revPBE+D3(BJ) predicts that InAgRb2Br5Cl (I4mm, tetragonal) (remark: doubtful: the cell and its end members may not have kept one structure) has a mixing energy relative to Rb2AgInBr6 and Rb2AgInCl6 in the Fm-3m structure of 2.235 meV atom⁻¹.